r2SCAN+rVV10 run on vitreous LaAlO3, reaction La-O + HCl → La-Cl + H-O of one molecule with one La-O bond, at one 2.6 Å bond picked for a low product, with the attacked La bonded to 7 O, and the leaving O to 4 La at angles of 97°, 113° and 126° to the bond, in the product (remark: a learned potential made the glass; other bonds change too; the molecule falls apart with no barrier) finished: distance between the attacked La and the leaving O = 3.63 Å, separation between the La under attack and the incoming molecule's Cl = 2.90 Å, distance d(Cl–H) between the molecule's Cl and the H being transferred = 3.05 Å, interatomic distance between the departing O and the migrating H = 0.99 Å